{"compound": "TaRuN", "space_group": "P4/nmm", "system": "neutral Ta-on-Ru antisite, 24-atom cell", "method": "DFT-PBE", "density of states N(E) averaged over approximately EF ± 0.4 eV [states/eV per atom]": 0.560}
{"compound": "TaNb2B2", "space_group": "No. 127", "method": "DFT-PBE", "density of states N(E) averaged over approximately EF ± 0.4 eV [states/eV per atom]": 0.304, "enthalpy of mixing ΔH_mix from the P4/mbm end members Nb3B2 and Ta3B2 [meV/atom]": -5.106}
{"compound": "PtAuSn8", "space_group": "C2", "system": "neutral Au-on-Sn antisite (site 2 of 2), 30-atom cell", "method": "DFT-PBEsol", "density of states N(E) averaged over approximately EF ± 0.4 eV [states/eV per atom]": 0.411}
{"compound": "Sn2Si4CGe5", "space_group": "No. 1", "method": "WC", "density of states N(E) averaged over approximately EF ± 0.4 eV [states/eV per atom]": 0.128}